Simulation summary

When Zn on Al's site next to Zn on Al's site in wurtzite AlN in P63mc (charge -1, spin 1/2, about Cs symmetry, nucleus: Al with 4 N at 1.87 to 1.91 Å, 4.36 Å from the atom with the most spin, mean of 2 alike) is calculated with DD-PBE0 on HSE06 geometries (remark: the isotropic part lacks core polarization), the ²⁷Al Fermi contact coupling A_iso is -4.14 MHz and the ²⁷Al dipolar hyperfine coupling b (A∥ = a_iso + 2b) is 0.58 MHz.
We ran PBEsol on HSE06 geometries on S on the O site in corundum (aluminium oxide) (charge +1, spin 1/2, about C2 symmetry, nucleus: Al with 5 O at 1.77 to 2.06 Å and 1 S at 2.13 Å, 2.13 Å from the atom with the most spin, mean of 2 alike) (remark: this charge is never the stable one; the isotropic part lacks core polarization) and found that its ²⁷Al Fermi contact coupling A_iso is -11.2 MHz and its ²⁷Al dipolar hyperfine coupling b (A∥ = a_iso + 2b) is 0.26 MHz.